- HCOOH/Mo(321) with 1.8 acac nm⁻² preadsorbed, 1.67 nm² cell, acac: acetylacetonate: rev-vdW-DF2 (remark: the layer has a lower arrangement that the search missed) nearest surface Mo distance from adsorbate O 2.01 Å, nearest surface Mo distance from adsorbate C 2.27 Å, max. O-C bond length (adsorbate) 1.47 Å, intra-adsorbate C–H bond length 1.10 Å, intra-adsorbate O–H bond length 0.99 Å